| Compound | Space group | Case | Functional | Remark | Result |
|---|---|---|---|---|---|
| H1 Lu1 O1 Se1(100) surface | P21/m, monoclinic | 5.1 Å film | DFT-HSE06 | - | electron affinity 2.43 eV |
| Al1 Ga5 N4 P2 | P3, trigonal | neutral phosphorus vacancy (next to 1 Al and 3 Ga), 36-atom cell, from the pure elements | DFT-HSE06 | doubtful: it includes the strain energy of another functional's geometry | formation energy 2.84 eV |
| Ta2CS2 | - | neutral C vacancy in a sheet, 35-atom cell | HISS | - | density of states within about 0.4 eV of the Fermi level 0.249 states/eV per atom |
| Sb3 Sr1 Zn3 | R-3, rhombohedral | neutral zinc antisite on the antimony site, 28-atom cell | DFT-r2SCAN | - | density of states within about 0.4 eV of the Fermi level 0.234 states/eV per atom |